DFT results

We ran r2SCAN meta-GGA on Sm₂CoGa₃ in Pmm2, No. 25 and found that its formation energy is -0.54 eV/atom.

We ran r2SCAN meta-GGA on Ba₂PtH₆ in Cmce, No. 64 and found that its volume is 16.0 Å³/atom.

We ran r2SCAN meta-GGA on Pt in Fm-3m (no spin) and found that its shear modulus is 50 GPa and its Young's modulus is 142 GPa. Experiment gives Pt (Fm-3m) a shear modulus of 59.7 GPa and a Young's modulus of 173 GPa (293 K, 99.9% Pt).

We ran r2SCAN meta-GGA on Rh3Be5Si in Amm2 and found that its density is 6.70 g/cm³, its energy above competing phases is 217 meV/atom, its cohesive energy is 4.85 eV/atom and its states at Fermi level is 0.30 per eV per atom.

We ran r²SCAN+rVV10 on Li₄AgI₅ in I-4, No. 82 and found that its computed band gap is 4.00 eV.

We ran r2SCAN meta-GGA on Mn₃Al in Pm-3m, No. 221 and found that its net magnetic moment is 0.00 μB/atom.

We ran r2SCAN meta-GGA on TiRe2Os in Cmcm and found that its volume is 15.0 Å³/atom.

When He2NiO2 in R-3m is calculated with r²SCAN+rVV10, the shear modulus is 18 GPa and the Young's modulus is 45 GPa.

When Li₂Ta₃Ir₂Al in I-42d, No. 122 is calculated with DFT (PBE), the density is 13.10 g/cm³, the energy above competing phases is 224 meV/atom, the cohesive energy is 6.03 eV/atom and the states at Fermi level is 0.76 per eV per atom.

We ran HSE06 hybrid DFT on LiLu₂NbO₆ in Pmn2₁, No. 31 and found that its volume is 12.8 Å³/atom.

We ran r²SCAN+rVV10 on rock-salt AgBr in Fm-3m and found that its density is 6.61 g/cm³, its energy above competing phases is -53 meV/atom and its cohesive energy is 2.76 eV/atom. Experimentally, it has a density of 6.473 g/cm³ (rock-salt) and a cohesive energy of 119 kcal/mol (total bonding energy per mole of formula units).

When Ac₆PtI₁₀ in P-1, No. 2 is calculated with r²SCAN+rVV10, the mass that the first step gives off as I is 22.5 %.